Calculated properties

r2SCAN+rVV10 run on a free-standing (101) film of 6 cation layers cut from anatase (I41/amd) TiO2, 2×1 cell, bare, doped with 1 Ca for Ti and 1 O vacancy per 39 Å² cell, dopants in the second cation layer (remark: not checked against measurements) finished: avg. effective CN of Ca = 5.8, mean calcium bond length ⟨d⟩ = 2.250 angstrom, average Bader charge of Ca = 1.57 e, nearest oxygen vacancy–calcium distance = 4.06 angstrom, mean Δ(bond vector) far from dopants = 0.02 angstrom